When orthorhombic Li₂Na₂Cs₄Te₃Se (Fmm2) is calculated with B3LYP (remark: doubtful: it includes the strain energy of another functional's geometry), the energy relative to the composition-weighted average of Cs₂NaLiTe₂ and Cs₂NaLiSe₂ in their P4̄m2 forms is 6.937 meV atom⁻¹.